First-principles data

O vacancy in the near-interface region of amorphous Al₂O₃ on a single MoS₂ layer, 2.1 Å into the amorphous Al2O3 from interface 1, total charge +1, reaction: H in the O vacancy → the vacancy + H on a nearby anion / r2SCAN+rVV10 + harmonic transition-state theory (remark: one path at one site in one model; an end point may not be fully relaxed; may include a change elsewhere in the stack; only H's modes are counted; no tunnelling; not checked against measurements) / kinetic isotope effect on the reverse rate, hydrogen over deuterium (at 125 °C) 3.8 / kinetic isotope effect on the reverse rate, hydrogen over deuterium (at 400 °C) 2.3